Simulation summary

With DFT (r2SCAN), we obtain for Zn<sub>3</sub>Mo<sub>3</sub>N in Fd-3m a density ρ of 9.28 g/cm³, an energy relative to competing phases of -26 meV per atom, an energy of cohesion of 3.95 eV/atom and a density of states at the Fermi level of 0.54 per eV per atom.
With r2SCAN+rVV10, we obtain for alpha-Sb<sub>2</sub>Te<sub>3</sub> a density ρ of 6.33 g/cm³, an energy relative to competing phases of -36 meV per atom and an energy of cohesion of 2.75 eV/atom. Experiment gives it a density of 6.5 g/cm³ (300 K) and a cohesive energy of 2.53 eV per atom (heats of formation).
With r2SCAN+rVV10, we obtain for Zn<sub>3</sub>HgTe<sub>4</sub> in Pmn2<sub>1</sub> a density ρ of 6.36 g/cm³, an energy relative to competing phases of 9 meV per atom and an energy of cohesion of 2.39 eV/atom.
Calculations on WAl<sub>7</sub>Ag<sub>8</sub>O<sub>16</sub> in P-3m1 with DFT (r2SCAN) yield a density ρ of 6.77 g/cm³, an energy relative to competing phases of 174 meV per atom, an energy of cohesion of 5.17 eV/atom and a density of states at the Fermi level of 0.14 per eV per atom.
Calculations on VHg<sub>12</sub>Mg<sub>3</sub>Se<sub>16</sub> in R3m with r2SCAN+rVV10 yield a density ρ of 6.99 g/cm³, an energy relative to competing phases of 70 meV per atom, an energy of cohesion of 2.42 eV/atom and a density of states at the Fermi level of 0.07 per eV per atom.
Calculations on Zn<sub>10</sub>Rh<sub>18</sub>TiB<sub>8</sub> in P4/mbm with DFT (r2SCAN) yield a density ρ of 9.74 g/cm³, an energy relative to competing phases of 38 meV per atom, an energy of cohesion of 5.00 eV/atom and a density of states at the Fermi level of 0.23 per eV per atom.
Calculations on Ru<sub>2</sub>MgSc<sub>3</sub> in P4/mmm with DFT (r2SCAN) yield a density ρ of 5.29 g/cm³, an energy relative to competing phases of -7 meV per atom, an energy of cohesion of 4.89 eV/atom and a density of states at the Fermi level of 0.60 per eV per atom.
With DFT (r2SCAN), we obtain for Co<sub>8</sub>FeHf<sub>3</sub> in R-3m a density ρ of 11.17 g/cm³, an energy relative to competing phases of 65 meV per atom, an energy of cohesion of 5.33 eV/atom and a density of states at the Fermi level of 0.90 per eV per atom.
With DFT (r2SCAN), we obtain for ScNi12B6 in Cmc21 a density ρ of 7.30 g/cm³, an energy relative to competing phases of 18 meV per atom, an energy of cohesion of 5.46 eV/atom and a density of states at the Fermi level of 0.45 per eV per atom.
Calculations on monoclinic double perovskite NbYSr<sub>2</sub>O<sub>6</sub> with DFT (r2SCAN) yield a density ρ of 5.34 g/cm³, an energy relative to competing phases of -34 meV per atom and an energy of cohesion of 6.49 eV/atom.
Calculations on HgAg<sub>2</sub>SiO<sub>4</sub> in Pmn2<sub>1</sub> with DFT (r2SCAN) yield a density ρ of 7.38 g/cm³, an energy relative to competing phases of 73 meV per atom and an energy of cohesion of 3.99 eV/atom.
With r2SCAN+rVV10, we obtain for GaInAg<sub>2</sub>Te<sub>2</sub>Se<sub>2</sub> in C2 a density ρ of 5.86 g/cm³, an energy relative to competing phases of 24 meV per atom and an energy of cohesion of 3.20 eV/atom.
Calculations on ThGdSb<sub>2</sub> in R-3m with r2SCAN+rVV10 yield a density ρ of 8.45 g/cm³, an energy relative to competing phases of 0 meV per atom, an energy of cohesion of 5.29 eV/atom and a density of states at the Fermi level of 0.45 per eV per atom.
Calculations on orthorhombic Ca<sub>2</sub>Si in Pnma with r2SCAN+rVV10 yield a density ρ of 2.20 g/cm³, an energy relative to competing phases of -45 meV per atom and an energy of cohesion of 3.65 eV/atom. Measurements on it find a density of 2.17 g/cm³ (PbCl2 type).
With DFT (r2SCAN), we obtain for GaCuOS in P2<sub>1</sub>/c a density ρ of 4.49 g/cm³, an energy relative to competing phases of 90 meV per atom and an energy of cohesion of 4.20 eV/atom.
With DFT (r2SCAN), we obtain for Mo<sub>2</sub>WTi<sub>3</sub>B<sub>4</sub> in Amm2 a density ρ of 8.27 g/cm³, an energy relative to competing phases of 37 meV per atom, an energy of cohesion of 6.50 eV/atom and a density of states at the Fermi level of 0.34 per eV per atom.